Calculated properties

compound & symmetry & functional & r²SCAN bandgap excluding SOC [eV] \\
\hline
F₆KScSn & P3, no. 143 & r²SCAN & 4.92 \\
C₁₀H₁₅NO & P2₁, no. 4 & r²SCAN & 4.88 \\
NaTaS3 & C2/c & r²SCAN & 1.71 \\
K₃PaSe₄ & Cmmm, no. 65 & r²SCAN & 1.37 \\
BaGeSe₄Sr & P2₁/m, no. 11 & r²SCAN & 1.97 \\
AuNaTe₃Th & Cmcm, no. 63 & r²SCAN & 1.13 \\
Ge₂O₆Sn & C2/c, no. 15 & r²SCAN & 3.06 \\
Cs₂NaP₂Sc & Ibam, no. 72 & r²SCAN & 1.53 \\
Ba₂PtS₆U & I4/m, no. 87 & r²SCAN & 0.84 \\
K3LaGe2O7 & P63/mmc & r²SCAN & 3.87 \\
In₂Sb₄SnZn & I4̄2m, no. 121 & r²SCAN & 0.12 \\
Bi₂O₂S & Pnnm, no. 58 & r²SCAN & 1.23 \\
K3PbIn3Br8 & R-3m & r²SCAN & 2.90 \\
AgTaS3 & Pnma & r²SCAN & 0.83 \\
C₈H₈BF₂LiN₂O₄ & P2₁/m, no. 11 & r²SCAN & 4.22 \\
Ga₂GeSe₆ & C2/c, no. 15 & r²SCAN & 1.73 \\
Li₂N₄PV & I4̄, no. 82 & r²SCAN & 1.93 \\
LiMgPo₂Rb & I4̄m2, no. 119 & r²SCAN & 1.93 \\
Cu₂S₈Tl₂Zr₃ & C2/m, no. 12 & r²SCAN & 1.01 \\
Bi₃Mg₂Sr₂ & C2/m, no. 12 & r²SCAN & 0.35 \\
H₆Li₂NaRh & P3̄m1, no. 164 & r²SCAN & 3.28 \\
CdGeK₂Se₄ & I4̄2m, no. 121 & r²SCAN & 2.09 \\
BiCa₂O₆Y & R3, no. 146 & r²SCAN & 2.78 \\
BiInK₂O & P2₁/m, no. 11 & r²SCAN & 0.61 \\
HfZr3O8 & P-1 & r²SCAN & 4.23 \\
BaI₂O₆ & C2/c, no. 15 & r²SCAN & 4.13 \\
CuGe₁₂P₃Si₁₆ & P1, no. 1 & r²SCAN & 0.25 \\
CsF₆Pb₂Rb & Amm2, no. 38 & r²SCAN & 3.95 \\
BCa₃I₃N₂ & R32, no. 155 & r²SCAN & 4.14 \\
Br₄InTlZn & P2₁/m, no. 11 & r²SCAN & 3.22 \\
BiPtScO6 & P42nm & r²SCAN & 0.33 \\
LiRaP & Pnma & r²SCAN & 1.22 \\